Simulation summary

LaAlO3 [No. 74]; DFT-r2SCAN; conduction-band effective mass: 0.62 m_0
ordered W0.5Mo0.5Te2 [No. 164], under biaxial strain of +2% in the (0001) plane; rev-vdW-DF2 (remark: doubtful); conduction-band effective mass: 0.78 m_0
perovskite SrTaNO2 [No. 140], under biaxial strain of +3% in the (100) plane; DFT-PBEsol; conduction-band effective mass: 0.45 m_0
TiBr2, 2D sheet; DFT (LDA) (remark: doubtful: the gap is so narrow that the bands may be inverted); conduction-band effective mass: 1.14 m_0
Ag3AsO3 [No. 161]; AM05; conduction-band effective mass: 1.16 m_0
LiNbO3-type LiTaO3, under biaxial strain of +1.2% in the (11-20) plane; vdW-DF-cx; conduction-band effective mass: 0.84 m_0
ordered Ge0.5Si2.5N4 [No. 82], +2% biaxial strain in (110), no Poisson relaxation; DFT (LDA); conduction-band effective mass: 0.74 m_0
GaAl2F9 [No. 123]; DFT-PBEsol; conduction-band effective mass: 0.65 m_0
K4LiInF8 [C2/m]; PBE+D4; conduction-band effective mass: 0.91 m_0
ordered Zr0.5Ti0.5O2 [No. 119]; r²SCAN+rVV10; conduction-band effective mass: 0.80 m_0
BiMn2VO7 [Cm]; LAK; conduction-band effective mass: 1.08 m_0
CdHgZnSe3 [No. 44]; LAK; conduction-band effective mass: 0.09 m_0
Al3B5N8 [No. 25], at 2 GPa; DFT (LDA); conduction-band effective mass: 0.80 m_0
perovskite MgGeO3 [No. 62], +1.5% axial strain in the [001] direction; PBE+D3; conduction-band effective mass: 0.35 m_0
cubic perovskite SrZrO3, +3% biaxial strain in (111), no Poisson relaxation; DFT-PBE; conduction-band effective mass: 0.53 m_0
Pb2TiSnO6 [No. 123]; rSCAN (remark: doubtful); conduction-band effective mass: 0.77 m_0
K3AgCr2O8 [P-3m1]; DFT-PBE (remark: doubtful); conduction-band effective mass: 3.05 m_0
ordered PbS0.5Se0.5, 2D sheet; DFT-PBEsol (remark: doubtful); conduction-band effective mass: 0.13 m_0
GaS, 2D sheet; DFT-PBEsol; conduction-band effective mass: 0.52 m_0
AgAuS [Cmcm]; WC (remark: doubtful: the gap is so narrow that the bands may be inverted); conduction-band effective mass: 0.08 m_0
Cd4Zn2Se3Te3 [Cm]; GLLB-SC; conduction-band effective mass: 0.09 m_0
HfZrTi2O8 [No. 21], uniaxial [010] strain of +3%, laterally clamped; DFT-PBE (remark: doubtful); conduction-band effective mass: 0.88 m_0
ordered W0.5Mo0.5Se2, 2D sheet; GLLB-SC; conduction-band effective mass: 0.40 m_0
Bi2ScAlO6 [No. 123], at 3 GPa; DFT-PBEsol; conduction-band effective mass: 0.16 m_0
alpha-BeCl2 [No. 72], under biaxial strain of +2.4% in the (001) plane; DFT (LDA); conduction-band effective mass: 0.62 m_0
K2TaNbO6 [No. 99], +2% biaxial strain in (001), no Poisson relaxation; DFT-PBE (remark: doubtful); conduction-band effective mass: 0.44 m_0
Mo2S3Se [P3m1], -3% biaxial strain in the (0001) plane; PBE+D3(BJ); conduction-band effective mass: 0.46 m_0
HfTiGe2O8 [No. 71]; RPBE; conduction-band effective mass: 0.44 m_0
WSeTe [No. 187], +1.5% biaxial strain in (0001), no Poisson relaxation; rev-vdW-DF2; conduction-band effective mass: 0.45 m_0
Y3TlZnP4 [No. 215], -1.6% axial strain in the [111] direction; DFT-PBE; conduction-band effective mass: 0.67 m_0
ZrHfO4 [P21/c], on the lattice of ZrTiO4; DFT-r2SCAN; conduction-band effective mass: 0.68 m_0
NaSi [No. 15]; DFT-PBEsol (remark: doubtful); conduction-band effective mass: 0.33 m_0